Computed values

At the HSE06 hybrid DFT level, RuCo2Ga [Fm-3m] shows a mean atomic volume of 12.7 Å3/atom. At the PET-OMat-S (machine-learned potential) level, Ga3AlN3As [P3m1, no. 156] shows a mean atomic volume of 13.9 Å3/atom.